Compound & Symmetry & Case & Method & Band gap in PBE-1/2 on F 2p and O 2p [eV] \\
\hline
Th(SO4)F2 & C2/c & shells: F 2p O 2p & PBE-1/2 on F 2p and O 2p & 7.57 \\